Calculated properties

formula & case & method & Wiberg bond order from Zn to the ligand's ring N & lowest Wiberg bond order from Zn to water & highest Wiberg bond order from Zn to water \\
\hline
[Zn(C2H4N4)(H2O)5]²⁺(aq) & octahedral, singlet, ligand bound by 1 ring N, protonated at ring N; ligand, in any protonation state: 3-amino-1,2,4-triazole & ωB97M-V/SMD//B3LYP-D4 with no outer waters & 0.18 & 0.10 & 0.11 \\